Computed values

According to HSE06, CsCeCl₄ (Cmcm, no. 63) has a theoretical band gap of 4.8 eV.
At the r2SCAN level, CaMgPd6 (P4/mmm) shows a quadrupole coupling size (Mg) of 0.488 MHz and a highest NQR line (Mg) of 0.146 MHz.
According to r2SCAN+rVV10, C₂₈H₂₆N₄O₆ (P-1, no. 2) has an electron density of states mass of 5.1 m_e, an effective density of conduction states at 300 K of 2.9e+20 per cm³, a distance to the next conduction band of 0.53 eV, a hole mass of 4.0 m_e, a hole density of states mass of 7.3 m_e and an effective density of valence states at 300 K of 4.9e+20 per cm³.
According to r2SCAN, MoRuZn (I4mm, no. 107) has an interband ε2 (0.5 eV) of 35, an interband ε2 (0.75 eV) of 28, an interband ε2 (1 eV) of 27, an interband ε2 (1.25 eV) of 32, an interband ε2 (1.5 eV) of 38 and an interband ε2 (2 eV) of 23.
According to r2SCAN, Ca₂Ni₃CuSb₄ (P-4m2, no. 115) has a states at Fermi level with spin-orbit coupling of 0.42 per eV per atom.
According to r2SCAN, La₂Mo₂O₉ (P1, no. 1) has a theoretical band gap of 3.4 eV.
According to r2SCAN, TiMn2AlC2 (P63/mmc) has a magnetic moment of 0.0 μB per atom.
At the r2SCAN+rVV10 level, LaAgTe₂ (P-42₁m, no. 113) shows an electron effective mass of 0.38 electron masses.
At the r2SCAN level, Sc₉Te₂ (Cmc2₁, no. 36) shows a shear modulus of 37.9 GPa, a Young's modulus of 95.2 GPa, a Poisson ratio of 0.25, a density of 4.15 g/cm³, a hydrostatic bulk modulus of 64.5 GPa and a universal anisotropy index of 0.54.
At the r2SCAN level, TiGeSi (Fdd2, no. 43) shows a states at the Fermi level of 0.36 per eV per atom.
At the r2SCAN level, La₂Cu₄Zn₅ (Fmmm, no. 69) shows an electrons per atom (filled shells, Zn 3d) of 10 and a band centre from the Fermi level (filled shells, Zn 3d) of -7.43 eV.
At the r2SCAN level, La₄CuIn (C2/c, no. 15) shows a nearest neighbours (La–Cu) of 2.95 Å, a nearest neighbours (La–La) of 3.33 Å and a nearest neighbours (La–In) of 3.36 Å.
According to r2SCAN shifted to the HSE06 gap, Hf₂(PO₄)₂(SO₄) (Cc, no. 9) has a refractive index at long wavelengths of 1.62, an electronic permittivity of 2.61, a refractive index at 589 nm of 1.63, a birefringence at long wavelengths of 0.011, a birefringence at 589 nm of 0.012 and a Abbe number of 57.
According to r2SCAN, NaCl-type TbS has a bulk modulus of 104 GPa.
At the GW (G₀W₀@r2SCAN) level, SrCuSbOSe₂ (P2₁/m, no. 11) shows a quasiparticle weight at valence top of 0.71 and a quasiparticle weight at conduction bottom of 0.78.
According to r2SCAN, Sr4InGa (P-1) has a theoretical band gap of 0.0 eV.